{"formula": "Sr18Zn35Si3P34", "sg": "P3m1", "xc": "LAK", "magnetic moment [μB/atom]": 0.00}
{"formula": "ZnMoO4", "sg": "No. 13", "xc": "hybrid DFT (HSE06)", "magnetic moment [μB/atom]": 0.00}
{"formula": "AuI", "sg": "P3221", "xc": "HSE06+D3", "magnetic moment [μB/atom]": 0.00}
{"formula": "IrCu3", "sg": "I4/mmm", "xc": "DFT (r2SCAN)", "magnetic moment [μB/atom]": 0.00}
{"formula": "WNiB", "sg": "No. 62", "xc": "DFT (r2SCAN)", "magnetic moment [μB/atom]": 0.00}
{"formula": "GdIn23As8Se24", "sg": "Cm", "xc": "r2SCAN+rVV10", "remark": "the magnetic order is undecided", "magnetic moment [μB/atom]": 0.12}
{"formula": "GaAl3O6", "sg": "No. 146", "xc": "hybrid DFT (HSE06)", "magnetic moment [μB/atom]": 0.00}
{"formula": "Co2Ni2Pt5", "sg": "P4/mmm", "xc": "DFT (r2SCAN)", "magnetic moment [μB/atom]": 0.89}
{"formula": "BiInF6", "sg": "R-3", "xc": "HSE06+D3", "magnetic moment [μB/atom]": 0.00}
{"formula": "CuAuO2", "sg": "R-3m", "xc": "DFT (r2SCAN)", "remark": "the magnetic order is undecided", "magnetic moment [μB/atom]": 0.00}
{"formula": "TiW2O6", "sg": "No. 14", "xc": "DFT (r2SCAN)", "magnetic moment [μB/atom]": 0.00}
{"formula": "Ta3AsS3", "sg": "No. 176", "xc": "DFT (r2SCAN)", "magnetic moment [μB/atom]": 0.00}
{"formula": "Hf2TiOs2Au2", "sg": "No. 139", "xc": "DFT (r2SCAN)", "magnetic moment [μB/atom]": 0.00}
{"formula": "Pt5Te6", "sg": "R-3m", "xc": "r2SCAN+D4", "magnetic moment [μB/atom]": 0.00}
{"formula": "LiSrYMg3N4", "sg": "No. 156", "xc": "DFT (r2SCAN)", "magnetic moment [μB/atom]": 0.00}
{"formula": "La3BiS2", "sg": "No. 164", "xc": "r2SCAN+rVV10", "magnetic moment [μB/atom]": 0.00}